According to MACE-MPA-0 (machine-learned potential), LaMn2Sb2 (space group P-3m1) has an enthalpy of formation of -0.28 eV atom⁻¹.

According to HSE06, NiIn₂ (space group Fm3̄m, No. 225) has a theoretical E_gap of 0.00 eV.

According to SevenNet-l3i5 (machine-learned potential), LiLuAg (space group P6̄2m, No. 189) (remark: doubtful: it relaxed to a cell whose proportions differ from the given one's by over 8%) has a bulk modulus B_0 of 53 GPa.

According to PBEsol, YVO4 (space group I41/amd) (+1.5% uniaxial strain along [001]) has a theoretical E_gap of 2.84 eV. As measured, unstrained YVO4 (I41/amd) has a band gap of 3.8 eV.

At the PBEsol level, In2GaAlP4 (space group Cm) (-2.4% biaxial strain in the (100) plane) shows a volume per atom of 22.0 Å³/atom.

At the r²SCAN level, HfMn₂Cu₂Zn (space group Imm2, No. 44) (remark: doubtful: the cell and its end members may not have kept one structure) shows a mixing energy relative to HfCu₄Zn and HfMn₄Zn in the F4̄3m structure of 123.1 meV per atom.

According to r²SCAN, MgZn2O3 (space group Cc) has a lattice parameter along the a axis of 5.576 angstrom, a b-axis lattice constant of 9.649 angstrom, a unit-cell parameter c of 5.587 angstrom, a theoretical density of 4.763 g/cm3, a nearest-neighbor distance averaged over all atoms of 1.965 angstrom and a lattice angle β of the conventional cell of 109.6 deg.

At the PET-MAD-S 1.6 (machine-learned potential) level, MgCdZn2Te4 (space group I-4) shows a volume per atom of 31.3 Å³/atom.

At the PBEsol level, GaSbO₄ (space group P2/c, No. 13) (remark: without LO-TO splitting) shows a highest Γ-point phonon frequency of 750 cm^-1.

According to TASK, GaSc₄InN₆ (space group P3m1, No. 156) has a CBM effective mass of 0.42 m0.

According to PBEsol, PtAu₅ (space group Cmmm, No. 65) has a lattice parameter along the a axis of 4.124 angstrom, a b-axis lattice constant of 11.97 angstrom, a unit-cell parameter c of 4.045 angstrom, a theoretical density of 19.63 g/cm3 and a nearest-neighbor distance averaged over all atoms of 2.830 angstrom.

At the rev-vdW-DF2 level, KIn₃Br₄ (space group Cmmm, No. 65) shows an enthalpy of formation of -1.16 eV atom⁻¹.

According to r²SCAN, TiRhCuAl (space group F-43m) has an enthalpy of formation of -0.68 eV atom⁻¹.

According to WC, RbAuS₂ (space group P4/mbm, No. 127) has a volume per atom of 25.5 Å³/atom.

According to vdW-DF2, PdCuSc₂ (space group Fm3̄m, No. 225) has a volume per atom of 18.8 Å³/atom.

According to LAK, HfPtPd₂ (space group I4/mmm, No. 139) has a DOS within ~0.2 eV of E_F of 0.379 states/eV per atom and an average Fermi velocity of 5.377 10⁵ m/s.

At the r²SCAN level, chalcopyrite CuBSe₂ (space group I4̄2d, No. 122) (under uniaxial strain of -3% in the [110] direction) shows a static dielectric constant κ of 9.9.

According to SG4, Ag₂HgGeTe₄ (space group I4̄, No. 82) ((001) biaxial strain, ε = -0.75%) (remark: without LO-TO splitting) has a highest Γ-point phonon frequency of 211 cm^-1.

According to revPBE0, PbGeSeTe (space group R3m) has a theoretical E_gap of 1.35 eV.

According to rVV10, YLu₂F₃Br₆ (space group C2/m, No. 12) (under uniaxial strain of +0.5% in the [001] direction) (remark: without LO-TO splitting) has a highest Γ-point phonon frequency of 508 cm^-1.

According to BEEF-vdW, ZrTiOSe (space group P-6m2) has an enthalpy of formation of -1.62 eV atom⁻¹.

According to LDA, K₂Na₂SeTe (space group P4mm, No. 99) has an enthalpy of formation of -1.14 eV atom⁻¹.

According to HSE06, Si₂CGe (space group I4̄2d, No. 122) has a theoretical minimum direct energy gap of 1.170 eV.

At the HSE06 level, Ge₂Sn₂S₃Se (space group R3m, No. 160) (shear strain of +2.25% between the [11̄00] and [0001] directions) (remark: doubtful: it relaxed to a cell whose proportions differ from the given one's by over 8%) shows an E_strained − E_unstrained of 0.977 meV per atom and a shear stress τ of 0.589 GPa.